{"compound": "bare Mo(110)", "system": "O atom (bonded to C and Si, and to Mo of the surface; one of 3 alike) of intact adsorbed Si(nPr)(OMe)3, coverage 0.65 per nm²", "method": "r²SCAN ΔSCF on r²SCAN+rVV10 geometries", "remark": "not checked against measurements; at best metastable, as a reacted form is lower", "core-level O 1s binding-energy shift (relative to O bonded to C and Si in gaseous Si(nPr)(OMe)3, after adding the adsorbate-free surface's work function) [eV]": 0.36, "initial-state part of the O 1s shift (relative to O bonded to C and Si in gaseous Si(nPr)(OMe)3, after adding the adsorbate-free surface's work function) [eV]": 2.96, "final-state (screening) part of the O 1s shift (relative to O bonded to C and Si in gaseous Si(nPr)(OMe)3, after adding the adsorbate-free surface's work function) [eV]": -2.60}
{"compound": "gas-phase silyl group transfer between In(CH3)3 and Si2Cl6 producing In(SiCl3)(CH3)2 and SiCl3CH3", "method": "r²SCAN-D4//ωB97X-D3(BJ)", "remark": "not checked against measurements; a lower saddle may exist", "transition-state enthalpy at 298 K (relative to the separated reactants, singlet path, step 1 of 2) [kJ/mol]": 83.1}
{"compound": "alpha-Bi2Te3", "system": "Mg(i) defect, optimal growth conditions for doping, Mg at -1.61 eV on a chemical-potential scale where the pure element is 0", "method": "r²SCAN+rVV10 with HSE06 band edges", "remark": "a lower state may be missing; not checked against measurements", "formation energy with Fermi level at valence band top (charge +2) [eV]": -0.35, "formation energy with Fermi level in mid gap [eV]": 0.49}
{"compound": "α-cristobalite SiO2(101) with 4.9 single silanols per nm²", "system": "band of the Si-O stretch of OH bonded to Si (mixed with the motion of the slab's own bonds; bend of OH bonded to Si; the higher in wavenumber of 2 such; 6 modes per cell) at the reacting site after the step Zr-O-H* + HfCl4 → Zr-O-HfCl3* + HCl (earlier: ZrCl4 binds at O-H and loses Cl as HCl, then H2O replaces the grafted group's Cl with OH, releasing HCl (three times)), 1.6 nm² cell", "method": "rev-vdW-DF2", "remark": "such values missed their lab check in r2SCAN+rVV10; the product may have lower forms", "harmonic wavenumber (intensity-weighted mean) [cm-1]": 950}
{"compound": "the reaction Ti(N(CH3)2)4* → Ti(CH3NCH2)(N(CH3)2)3* + H* on Si/Ti-terminated C54-TiSi2(131) (axes a < b < c)", "method": "optB88-vdW//rev-vdW-DF2", "remark": "the same calculation in rev-vdW-DF2 missed its lab check", "activation barrier from the adsorbed reactant [eV]": 0.99, "energy of the transition state relative to the gas-phase reactant [eV]": -1.90}
{"compound": "Ru", "space_group": "Fm-3m", "system": "under [221] uniaxial tensile stress", "method": "r2SCAN", "remark": "past the first instability in r2SCAN", "transverse strain (perpendicular to the load and to [1-10], at 5% tensile strain) [%]": -1.8, "transverse strain (perpendicular to the load and to [1-10], at 7.5% tensile strain) [%]": -2.6, "transverse strain (perpendicular to the load and to [1-10], at 10% tensile strain) [%]": -3.2, "transverse strain (perpendicular to the load and to [1-10], at 12.5% tensile strain) [%]": -4.1, "transverse strain (perpendicular to the load and to [1-10], at 15% tensile strain) [%]": -5.1, "transverse strain (perpendicular to the load and to [1-10], at 16.2% tensile strain) [%]": -5.7}
{"compound": "the gas-phase oxygen transfer WCp2 + N2O → WOCp2 + N2", "method": "ωB97M-V//ωB97X-D3(BJ)", "remark": "this method missed its lab check on transition metals' reaction enthalpies; strong spin-orbit coupling is left out", "reaction enthalpy at 298 K [kJ/mol]": -426.1, "Gibbs energy of reaction at 100 °C and 1 bar [kJ/mol]": -423.8, "Gibbs energy of reaction at 200 °C and 1 bar [kJ/mol]": -423.6, "Gibbs energy of reaction at 300 °C and 1 bar [kJ/mol]": -423.5, "Gibbs energy of reaction at 400 °C and 1 bar [kJ/mol]": -423.4}
{"compound": "Ta4N3", "space_group": "I4/mmm", "system": "Li(Ta) defect, rocksalt superstructure with ordered vacancies, minimum over the inequivalent sites", "method": "RPBE on r²SCAN geometries", "remark": "not checked against measurements", "solution energy (against bulk Li and bulk Ta) [eV]": -0.75}
{"compound": "HfF4(100)", "system": "ligand transfer F* + In(CH3)3 → CH3* + InF(CH3)2, which hands CH3 to a top Hf atom (originally bonded to 6 F), 1.52 nm² surface cell", "method": "RPBE//r²SCAN+rVV10", "remark": "r2SCAN+rVV10 missed its lab check on barriers", "activation barrier (from the adsorbed state) [eV]": 0.10, "transition-state energy (relative to the separated reactants) [eV]": 0.57, "reverse barrier (from the adsorbed products) [eV]": 0.10}
{"compound": "Ta", "space_group": "Im-3m", "system": "Os_Ta at the 71° mixed 1/2⟨111⟩ dislocation, Burgers vector b = 1/2⟨111⟩, ξ = ⟨111⟩, glide on (110), linear defect density of 1 per 8.5 Å", "method": "PBEsol", "distance from Os to its nearest atom (in the bulk) [Å]": 2.78, "Löwdin charge of Os (in the bulk) [e]": 0.25}
{"compound": "ordered Ga0.875Al0.125As", "space_group": "F-43m", "system": "Au(Ga) defect, ordered alloy, Wyckoff position 4a, coordinated by 4 As at an average distance of 2.46 Å", "method": "DD-RSH-CAM", "remark": "may be too deep", "emission width at 300 K (hole capture at charge -2) [eV]": 0.19}
{"compound": "m-ZrO2", "system": "Ta(Zr)-Ge(Zr) pair, charge 0, spin 1/2, about C1 symmetry, nucleus: Zr with 7 O at 2.05 to 2.28 Å, 3.65 Å from the atom with the most spin", "method": "PBEsol on HSE06 geometries", "remark": "hardly checked against measurements for such a metal; this charge is never the stable one; the isotropic part lacks core polarization", "axial ⁹¹Zr hyperfine coupling b (A∥ = a + 2b) [MHz]": -1.55}
{"compound": "ordered Hf0.5Zr0.5O2", "space_group": "Pc", "system": "Y(Hf)-Sc(Hf) pair, polar orthorhombic phase, Hf and Zr in alternate (001) planes, charge -1, spin 1/2, about C1 symmetry, nucleus: Y with 7 O at 2.16 to 2.43 Å, part of the defect, 2.43 Å from the atom with the most spin", "method": "DD-PBE0 on HSE06 geometries", "remark": "this charge is never the stable one; the isotropic part lacks core polarization", "isotropic ⁸⁹Y hyperfine coupling a [MHz]": -3.25, "axial ⁸⁹Y hyperfine coupling b (A∥ = a + 2b) [MHz]": -1.95}
{"compound": "oxygen vacancy with added chlorine near the interface between HfO2 and (001) silicon", "system": "d = 0.3 Å from interface 1 (upper Si(001)/a-HfO2 interface) into amorphous HfO2", "method": "r2SCAN", "remark": "one site in one model; the defect moves or rebonds away from this site; a nearby site is lower; includes a wider rearrangement of the stack; not checked against measurements", "binding energy (positive if bound) relative to a free Cl atom (Fermi level at the VBM of Si) [eV]": 4.68, "binding energy (positive if bound) relative to a free Cl atom (Fermi level at mid-gap of Si) [eV]": 4.30, "binding energy (positive if bound) relative to a free Cl atom (Fermi level at the CBM of Si) [eV]": 3.92}
{"compound": "a-InGaZnO (In:Ga:Zn = 10:1:1)", "system": "O atom (neighbours In at 2.07 Å (which has 5 O), In at 2.12 Å (5 O), In at 2.18 Å (6 O), In at 2.22 Å (6 O)), melt-quench model no. 6, without defects", "method": "r2SCAN", "remark": "not checked against measurements; a learned potential made the glass", "initial-state O 1s binding-energy shift (relative to its element's mean in the defect-free film) [eV]": 0.06}
{"compound": "W(CO)6 adsorbed on fluorinated bixbyite Y2O3(111), with 3.1 bridging F per nm²", "system": "coverage 0.52 per nm², intact", "method": "ωB97M-V//r²SCAN+rVV10", "remark": "not checked against measurements", "adsorption energy (negative if bound) [eV]": -1.19}
{"compound": "S substituting for Cu at the metastable form of the coincidence interface of Al-terminated θ-CuAl2(001) with N-terminated WC-type TaN(0001)", "system": "one solute atom per 1.08 nm², matched at 3:15 surface cells, rotated by 15°, TaN strained by 0.1% and -3.7%", "method": "r2SCAN", "remark": "not checked against measurements; an idealized interface, with no sites tried inside the TaN; the clean interface may be only metastable; a lower structure may exist; the fracture surfaces are metastable; a lower, rearranged form isn't counted; may depend strongly on the coverage; the conductor would break within itself first", "free-surface segregation energy from its most stable form, off the lattice sites beside an empty Cu site, in bulk CuAl2 (negative if bound) (solute on the CuAl2 fracture surface) [eV]": -2.68}
{"compound": "Mo(110)/w-Al0.67Sc0.33N(0001)/Mo(110) capacitor in short circuit", "system": "8 cation planes thick, ordered alloy with zigzag chains of the rarer cation, bcc Mo strained to fit the film, single domain, with Ti in place of the metal of the electrode's first plane at its top interface, polarized away from the top interface, planes counted from the interface that the polarization points away from", "method": "r²SCAN+rVV10", "remark": "not checked against measurements", "out-of-plane polar cation-anion offset in cation plane 1 [Å]": 0.61, "out-of-plane polar cation-anion offset in cation plane 2 [Å]": 0.53, "out-of-plane polar cation-anion offset in cation plane 3 [Å]": 0.53, "out-of-plane polar cation-anion offset in cation plane 4 [Å]": 0.54, "out-of-plane polar cation-anion offset in cation plane 5 [Å]": 0.54, "out-of-plane polar cation-anion offset in cation plane 6 [Å]": 0.53}
{"compound": "monoclinic HfO2", "space_group": "P2_1/c", "system": "Sn(Hf)-Nb(Hf) pair, charge +1, atom: Nb with 7 O at 1.93 to 2.27 Å, part of the defect", "method": "PBEsol ΔSCF on r²SCAN geometries", "remark": "such values missed their lab check, which had only other elements", "core-level Nb 3d binding-energy shift (relative to Nb on Hf's site at charge +1) [eV]": -0.10}
{"compound": "wurtzite GaN", "space_group": "P6_3mc", "system": "Mn(Ga)-Ca(Ga) pair, charge +1, spin 1, about Cs symmetry, nucleus: Mn with 4 N at 1.73 to 1.83 Å, part of the defect and with the most spin", "method": "DD-PBE0 on HSE06 geometries", "net spin on the atom (in its Voronoi cell) [electrons]": 2.013}
{"compound": "the reaction Ta(CH3)NCl2* → TaNCl2* + CH3* on N-terminated ε-TaN(10-11)", "method": "RPBE//rev-vdW-DF2", "remark": "this method puts whole depositions too far uphill", "reaction energy (each species adsorbed separately) [eV]": -0.60}
{"compound": "unmodified NiAl (110) surface", "system": "ordered monolayer of the phosphonic acid C10H6F17O3P (R-PO(OH)2 → RPO3* + H2, R = 1H,1H,2H,2H-perfluorodecyl), packing density 3.46 molecules/nm², 2 per supercell", "method": "rev-vdW-DF2", "number of gauche bonds in the tails [per cell]": 0, "mean number of bonds to the surface [per molecule]": 3.5, "mean bond length from the molecule's O to the surface's Al [Å]": 1.89, "bond length from the molecule's O to the surface's Ni [Å]": 2.17}
{"compound": "cleavage of the Si–O bond by HF in water for the Si(OSiH3)F2-OSiH3 cluster model of SiO2", "system": "associative pathway, 2 additional explicit waters, etchant concentration 1 mol/L", "method": "ωB97M-V/C-PCM//B3LYP-D4", "remark": "this method missed its lab check", "Gibbs energy barrier at 25 °C (largest rise from the reactants or any minimum reached first) [kJ/mol]": 53.8, "log10 of the Eyring rate per bond in s⁻¹ (25 °C, 1 mol/L of etchant)": 3.4}
{"compound": "β-Si3N4(0001) with 6.0 NH2 and 6.0 NH per nm²", "system": "reaction Al-N-H* + SiH2I2 → Al-N-SiH2I* + HI (next cycle's ligand exchange; following N-H* + AlMe3 → N-AlMe2* + CH4 and then N-AlMe2* + NH3 → N-AlMe(NH2)* + CH4 and then N-AlMe(NH2)* + NH3 → N-Al(NH2)2* + CH4; the grafted Al is bonded to one N and two NH2 of the surface), 1.50 nm² cell", "method": "HSE06-D3(BJ)//r²SCAN+rVV10", "remark": "not checked against measurements", "adsorption energy before reaction (negative if bound) [eV]": -1.90, "reaction energy (from the separated reactants to the separated products) [eV]": -0.30, "reaction energy (from the separated reactants to the separated products, at the best site found) [eV]": -0.40, "reaction energy (from the separated reactants to the adsorbed products, before desorption) [eV]": -1.79, "desorption energy of the gaseous product [eV]": 1.49}
{"compound": "oxygen vacancy near the a-HfO2/a-SiO2 interface (model 2)", "system": "1.2 Å into the amorphous SiO2 from interface 1, total charge 0, reaction: Si-Si + H2 → Si-H + H-Si", "method": "RPBE", "remark": "one path at one site in one model; an end point may not be fully relaxed; may include a change elsewhere in the stack; not checked against measurements", "forward barrier [eV]": 2.62}
{"compound": "SiCH3 adsorbed on the Si/Ti-terminated Ti5Si3(0001) surface", "method": "rev-vdW-DF2", "remark": "the program warned about an electronic state", "net Bader charge on the adsorbate [e]": -0.63, "work function change on adsorption (one adsorbate per 1.44 nm²) [eV]": -0.19, "highest harmonic wavenumber of the adsorbate [cm-1]": 3026}
{"compound": "amorphous indium zinc oxide with an atomic In:Zn ratio of 1:1", "system": "Zn atom (bonded to 4 O; 2.54 Å from the defect) at an O vacancy with one H 2.0 Å away (charge -1; as H on metal; the missing O was bonded to 1 In and 3 Zn; the metals nearest to the vacant site are In at 1.6 Å, Zn at 1.9 Å, Zn at 2.1 Å, Zn at 2.6 Å and Zn at 3.3 Å)", "method": "r2SCAN", "remark": "not checked against measurements; a learned potential made the glass; it may ionize in a larger cell; metals trap two of the electrons, and in HSE06 such forms are almost never as stable as charge +1; without the cell's charged background, about 0.2 eV higher per unit of positive charge; with the core hole its sign may differ", "initial-state Zn 1s binding-energy shift (relative to its element's mean in the defect-free film) [eV]": -0.02, "initial-state Zn 1s binding-energy shift (relative to the same atom without the defect) [eV]": 0.07}
{"compound": "V_O with added H near the a-Al2O3/a-SiO2 interface", "system": "z = 5.2 Å into amorphous Al2O3, with z = 0 at interface 1", "method": "HSE06", "remark": "one site in one model; the passivant doesn't stay bonded at the defect; its depth differs with its charge", "net spin moment (charge state +3) [μB]": 0.00, "length of the H atom's shortest bond, to O (charge state +3) [Å]": 1.041, "intrinsic atomic orbital (IAO) charge of the H atom (charge state +3) [e]": 0.38}
{"compound": "4H-SiC", "space_group": "P6_3mc", "system": "Pt(i) defect, direction-averaged, 4H stacking, uncharged defect", "method": "PBEsol (partly with r²SCAN force constants) + T-matrix and Boltzmann transport", "remark": "the same calculation in r2SCAN missed its lab check; from a small supercell, whose images affect the defect strongly", "lattice thermal conductivity at 300 K (1e17 defects/cm³) [W/(m K)]": 419, "lattice thermal conductivity at 300 K (1e18 defects/cm³) [W/(m K)]": 377, "lattice thermal conductivity at 300 K (1e19 defects/cm³) [W/(m K)]": 245, "lattice thermal conductivity at 300 K (1e20 defects/cm³) [W/(m K)]": 91.4}
{"compound": "SiCl adsorbed on Cl-precovered (4.4 nm⁻²) Si-terminated Mo3Si(110)", "system": "surface cell area 1.35 nm²", "method": "rev-vdW-DF2", "remark": "this method missed its lab check on clean surfaces", "formation energy (against SiH4(g), HCl(g) and H2(g)) [eV]": -1.69, "change in adsorption energy from the clean surface (positive if weaker) [eV]": -0.18}
{"compound": "a C vacancy near the interface of SiO2 on the polar faces of 4H-SiC (model 3)", "system": "3.2 Å into the 4H-SiC from interface 2, the C face, (000-1), of 4H-SiC against SiO2, at a site bonded to 4 Si", "method": "TASK", "remark": "one site in one model; a metastable level in HSE06; the carrier is trapped on other atoms nearby; involves a charge that breaks a bond of the interface's own; the same calculation in HSE06 missed its lab check", "transition level above valence band of 4H-SiC (-1/-2) [eV]": 2.20}
{"compound": "m-phase ZrO2 (P21/c) containing germanium at 6.25% and tin at 6.25% of all cations", "system": "fully relaxed, single Zr28Ge2Sn2O64 SQS", "method": "LDA", "mean static permittivity (at fixed strain)": 19.6, "lowest principal static permittivity (at fixed strain)": 16.1, "middle principal static permittivity (at fixed strain)": 19.5, "highest principal static permittivity (at fixed strain)": 23.1}